Calculated properties

[B3LYP-D4/C-PCM] third TS in the aqueous-phase cleavage of the Si-O bond of Si(OH)3-OSi(OSiH3)3 (a cluster model of SiO2) by HF accompanied by H3O⁺, 3 further explicit waters, etchant at 1 mol/L, its parts already together, associative path; at this point: Si-O breaks: Si-O distance (bond to the leaving group) = 2.271 Å, magnitude of the imaginary frequency = 133 cm-1
[B3LYP-D4/C-PCM] first intermediate in the aqueous cleavage of the Si-O bond of Si(OSiH3)2(O⁻)-OSiH3 (a cluster model of SiO2 in an alkali) by acid hydrolysis with H3O⁺, 3 further explicit waters, etchant at 1 mol/L, associative path; at this point: adduct: Si-O distance (bond to the leaving group) = 1.657 Å
[B3LYP-D4/C-PCM] first intermediate of Si–O bond scission in SiF3-OSiH3 (SiO2 cluster model) by H3PO4 in water, 1 further explicit water, etchant at 1 mol/L, associative path; at this point: adduct: Si-O distance (bond to the leaving group) = 1.659 Å
[B3LYP-D4/C-PCM] second intermediate in the aqueous cleavage of the Si-O bond of Si(OH)F2-OH by H2F3⁻, 3 further explicit waters, etchant at 1 mol/L, associative path; at this point: adduct: Si-O distance (bond to the leaving group) = 1.855 Å
[B3LYP-D4/C-PCM] the first transition state in the aqueous cleavage of the Si-O bond of Si-OH at a corner of the cage Si4O6, whose other corners bear H (a cluster model of SiO2) by water (helped by H3PO4), 3 further explicit waters, etchant at 1 mol/L, associative path; at this point: Si-O forms: Si-O distance (bond to the leaving group) = 1.605 Å, magnitude of the imaginary frequency = 99 cm-1, Si-O distance (forming bond) = 2.397 Å, angle between the forming bond and the bond to the leaving group = 82 degrees
[B3LYP-D4/C-PCM] second transition state in the aqueous cleavage of the Si-O bond of Si(OH)3-OH by acid hydrolysis with H3O⁺, no further explicit waters, etchant at 1 mol/L, associative path; at this point: Si-O breaks: Si-O distance (bond to the leaving group) = 2.906 Å, magnitude of the imaginary frequency = 71 cm-1
[ωB97X-D3(BJ)] gas-phase formation of SiF3OOH and HF from SiF4 and H2O2 by protonolysis: Si-O distance (new bond in the first product) = 1.64 Å, Si-O Mayer bond order (new bond in the first product) = 1.27, Hirshfeld charge on the Si in the first product = 0.64 e, H-F distance (new bond in the second product) = 0.93 Å, H-F Mayer bond order (new bond in the second product) = 0.97
[B3LYP-D4/C-PCM] first transition state in the aqueous cleavage of the Si-O bond of Si(C(CH3)3)(OH)2-OSiH3 (a cluster model of a low-k film or a silane's monolayer) by H3PO4, 3 further explicit waters, etchant at 1 mol/L, associative path; at this point: Si-O forms and H transfer: Si-O distance (bond to the leaving group) = 1.633 Å, magnitude of the imaginary frequency = 113 cm-1, Si-O distance (forming bond) = 2.372 Å, angle between the forming bond and the bond to the leaving group = 79 degrees
[B3LYP-D4/C-PCM] second transition state for cleavage of the Si–O bond in the SiO2 cluster model SiF3-OSiH3 by HF2⁻ in water, 1 further explicit water, etchant at 1 mol/L, associative path; at this point: Si-O forms: Si-O distance (bond to the leaving group) = 1.699 Å, magnitude of the imaginary frequency = 86 cm-1, Si-O distance (forming bond) = 3.008 Å, angle between the forming bond and the bond to the leaving group = 72 degrees
[ωB97X-V] transition state of the gas-phase reaction MoOF4 + Si(OCH3)(OSiH3)3 → Mo(OSi(OSiH3)3)(CH3O)F4, singlet path; second reactant: a molecular model of a methoxy group; surface modeled: silica: Si-O distance (breaking bond) = 1.84 Å, Si-O Mayer bond order (breaking bond) = 0.67, Mo-O distance (forming bond) = 2.04 Å, Mo-O Mayer bond order (forming bond) = 0.51, Si-O distance (forming bond) = 1.92 Å, Si-O Mayer bond order (forming bond) = 0.54
[B3LYP-D4/C-PCM] intermediate in the aqueous cleavage of the Si-O bond of Si(CH3)2(OH)-OSi(OH)3 (a cluster model of a low-k organosilicate) by H3PO4 with H3O⁺, 3 further explicit waters, etchant at 1 mol/L, its parts already together, associative path; at this point: adduct: Si-O distance (bond to the leaving group) = 1.657 Å
[ωB97X-D3(BJ)] first-order saddle point on the gas-phase ligand-exchange pathway from Si(CH3)2(OCH3)2 + Al(CH3)3 to Si(CH3)3(OCH3) + Al(CH3O)(CH3)2, singlet path: Si-O distance (breaking bond) = 1.85 Å, Si-O Mayer bond order (breaking bond) = 0.65, Al-C distance (breaking bond) = 2.10 Å, Al-C Mayer bond order (breaking bond) = 0.57, Si-C distance (forming bond) = 2.25 Å, Si-C Mayer bond order (forming bond) = 0.58